r²SCAN+rVV10 gives As2S3 (arsenic(III) sulfide) [C2, monoclinic] a ρ_calc of 3.42 g/cc, an energy above the lowest-energy combination of other phases of 9 meV per atom and an atomization energy per atom of 3.22 eV atom⁻¹. In the lab, As2S3 (phase not stated) shows a density of 3.48 g/cm³ (specific gravity relative to water) and a cohesive energy of 3.32 eV per atom (heats of formation). vdW-DF-cx gives 1T-NbS2 [P-3m1] a ρ_calc of 4.69 g/cc, an energy above the lowest-energy combination of other phases of 39 meV per atom and a DOS at the Fermi level of 0.55 per eV per atom. Experiment gives NbS2 (phase not stated) a density of 4.6 g/cm³. r2SCAN predicts that perovskite KTO has a ρ_calc of 7.01 g/cc, an energy above the lowest-energy combination of other phases of -86 meV per atom and an atomization energy per atom of 6.39 eV atom⁻¹. As measured, it has a density of 6.97 g/cm³ (perovskite). r2SCAN predicts that TiRu3O8 [P21/c] has a ρ_calc of 6.28 g/cc, an energy above the lowest-energy combination of other phases of 35 meV per atom and an atomization energy per atom of 5.55 eV atom⁻¹.